InGaZnO4 (P2/m), interstitial Zn, Ga and Zn ordered in rows, charge +2, on the In site with 6 O at 2.17 to 2.23 Å, atom: O with 2 Zn at 1.94 to 2.13 Å and 2 In at 2.19 Å, 1.9 Å from the defect
functional: HSE06 ΔSCF on r2SCAN geometries
remark: such values missed their lab check; metastable, as the same atoms form a lower defect
O 1s core-level shift relative to the same site in the perfect crystal: 0.89 eV
ΔEB(O 1s) relative to the perfect-crystal O site average: 0.66 eV

OH-terminated α-cristobalite SiO2(101) bearing 4.9 single Si–OH groups per square nanometer, O atom (in AlCl3HHfO2; bonded to H and Al; accepting an H bond from O) of the adsorbed product of the step Al-O-H* + HfCl4 → Al-O-HfCl3* + HCl (earlier: AlMe3 monomer binds at O-H and loses Me as CH4, then H2O replaces the grafted group's Me with OH, releasing CH4 (twice)), adsorption density 0.61 nm⁻²
functional: PBEsol ΔSCF on r2SCAN+rVV10 geometries
remark: not checked against measurements; the product may have lower forms
oxygen 1s core-electron binding energy shift (ΔCEBE) from O bonded to 2 H in gaseous H2O: -2.05 eV